DFT results

In experiments on V2O3 (R-3c), the formation enthalpy is -1210 kJ/mol (298 K).
Task: estimate the r2SCAN meta-GGA result for V2O3 (Pbcn, no. 60).
Answer: E_f -2.60 eV per atom

Task: estimate the r2SCAN meta-GGA result for Ti3TaN4 (R-3m).
Answer: E_f -1.72 eV per atom

Task: estimate the r2SCAN meta-GGA result for ZrAuTl (F-43m, no. 216).
Answer: E_f -0.36 eV per atom

Task: estimate the rev-vdW-DF2 result for Cs4Ba3Bi(CO3)4SeF3 (P-6m2).
Answer: E_f -2.21 eV per atom

Task: estimate the r2SCAN meta-GGA result for Sr3BN3 (P4/mmm, no. 123).
Answer: E_f -1.11 eV per atom

Task: estimate the r2SCAN meta-GGA result for ScAl7As (P4/nmm, no. 129).
Answer: E_f -0.25 eV per atom

Task: estimate the r2SCAN meta-GGA result for Al7B18 (P6/mmm, no. 191).
Answer: E_f -0.01 eV per atom

Q: What does DFT (PBEsol) give for Sc3Zr4Tc16Zn (P3m1)?
A: The E_f is -0.24 eV per atom.

Task: estimate the r2SCAN meta-GGA result for Hf2Fe3Co (R-3m, no. 166).
Answer: E_f -0.26 eV per atom

Q: What does r2SCAN+rVV10 give for GeTe3 (P4/mmm, no. 123)?
A: The E_f is 0.07 eV per atom.

Task: estimate the r2SCAN+rVV10 result for NaB7PO2N7F2 (P-1, no. 2).
Answer: E_f -1.76 eV per atom

Task: estimate the r2SCAN meta-GGA result for BaAu (Cmcm, no. 63).
Answer: E_f -0.79 eV per atom